compound  system  theory  remark  result
bare, unpassivated (110) NiAl  surface Ni atom (bonded to 6 Al and 4 Ni, and to Cl of the adsorbate; 0.1 Å below the adsorbate-free surface's top heavy atom) beside reacted SiMe2Cl2 (split into C2H6ClSi (on Al and Ni) and Cl (on Al and Ni)), θ = 1.08 nm⁻²  PBEsol ΔSCF on r2SCAN+rVV10 geometries  its lab check passed, but had no case like this; other products may be lower  Fermi-referenced Ni 2p3/2 XPS binding energy calibrated to a single measured peak 852.50 eV; ΔE_B(Ni 2p3/2) relative to the substrate line -0.37 eV
bare (010) surface of NiSi (space group Pnma, b < a and b < c)  surface Ni atom (bonded to 6 Si, and to N of the adsorbate; 1.7 Å below the adsorbate-free surface's top heavy atom) beside adsorbed atomic N, θ = 0.89 nm⁻²  r2SCAN ΔSCF on r2SCAN+rVV10 geometries  its lab check passed, but had no case like this; the thin slab distorts; the surface is metastable, as it has a lower form; its calibration, in a metal, may not carry over  Fermi-referenced Ni 2p3/2 XPS binding energy calibrated to a single measured peak 853.31 eV